Crystal & Case & Method & Remark & E_form from 0.667 rutile-type TiO2 + 0.333 rutile-type GeO2 [meV per formula unit] \\
\hline
coherent rutile TiO2/GeO2 multilayer with periodic (001) stacking & alternating layers 2 and 1 cation planes thick, mechanically free & r2SCAN+rVV10 & not checked against measurements & 73.0 \\